First-principles data

Crystal; Space group; Case; Theory; Remark; Average distance from the dopant site to its 6 nearest neighbors [Å]
Sr₂TiNbO₆; P4/mmm, #123; hafnium dopant on a titanium site, 1 in 4; DFT (r2SCAN); doubtful: the cell's symmetry or starting geometry may have kept it from a lower structure; 2.049